With PBE, we obtain for orthorhombic CoPdF4 in No. 65 ((001) plane strained biaxially by +0.5%) a magnetic moment per atom of 0.20 μ_B/atom.

With HSE06, we obtain for tetragonal KLaTi2O6 in No. 123 ((001) plane strained biaxially by +1.2%) a computed E_gap of 3.24 eV.

Calculations on ScGaAl2O6 in R3 with PBEsol (remark: doubtful) yield a hole effective mass mh* harmonically averaged over directions of 1.121 m_0.

Calculations on Ge-I with r2SCAN yield a VRH shear modulus G of 54.48 GPa, a Young's modulus (Voigt–Reuss–Hill average) of 130.6 GPa, a relative energy E_rel (reference: Pm-3m structure) of -355.6 meV atom⁻¹, a Voigt-Reuss-Hill Poisson ratio ν_VRH of 0.199 and a theoretical Vickers hardness (Hv, empirical model) of 8.227 GPa. In the lab, it shows a shear modulus of 55 GPa (polycrystal, 298 K), a Young's modulus of 130 GPa, a Poisson's ratio of 0.273 (300 K) and a microindentation hardness of 800 kgf/mm² (single crystal).

With PBE+U, we obtain for trigonal CaNiZnF6 in No. 163 an E_form of -3.07 eV atom⁻¹.

With PBEsol, we obtain for monoclinic Ti2N2O in No. 9 ((001) plane strained biaxially by -3.6%) (remark: doubtful) a hole effective mass mh* harmonically averaged over directions of 1.934 m_0.

With PBEsol, we obtain for triclinic GeSSe in No. 1 a lattice parameter along the a axis of 6.110 Å, a unit-cell edge length b of 6.200 Å, a length of lattice vector c of 8.073 Å, a mass density of 4.029 g/cm³ and an avg. NN distance rNN of 2.285 Å. Experimentally, GeSSe (β) has a density of 3.6 g/cm³ (after shock compression).

Calculations on orthorhombic HfGeTi2O8 in No. 25 ((001) plane strained biaxially by -2%) with r2SCAN+rVV10 (remark: doubtful) yield a hole effective mass mh* harmonically averaged over directions of 2.367 m_0.